{"compound": "Si substituted at the Ta position in non-crystalline Ta50C25N25", "system": "mean over sites", "method": "r²SCAN", "remark": "not checked against measurements; a learned potential made the glass; some hops don't start from their lowest state; sites were chosen for an easy hop of the host's atom", "barrier to hop into a neighbouring Ta vacancy [eV]": 0.31}
{"compound": "Si substituted at the Ta position in non-crystalline TaC", "system": "mean over sites", "method": "RPBE on r²SCAN geometries", "remark": "not checked against measurements; a learned potential made the glass; only 2 sites gave a value; sites were chosen for an easy hop of the host's atom", "barrier to hop into a neighbouring Ta vacancy [eV]": 0.50}
{"compound": "Al substituted at the Ta position in non-crystalline Ta50Si20N30", "system": "mean over sites", "method": "RPBE on r²SCAN geometries", "remark": "not checked against measurements; a learned potential made the glass; some hops end in hardly any well; sites were chosen for an easy hop of the host's atom", "barrier to hop into a neighbouring Ta vacancy [eV]": 0.51, "activation energy of the vacancy hop relative to Ta's own (barrier difference less binding) [eV]": -1.50}
{"compound": "In substituted at the Ta position in non-crystalline TaN", "system": "mean over sites", "method": "PBEsol on r²SCAN geometries", "remark": "not checked against measurements; a learned potential made the glass; other atoms move most in some hops; only 1 site gave a value; sites were chosen for an easy hop of the host's atom", "barrier to hop into a neighbouring Ta vacancy [eV]": 0.45}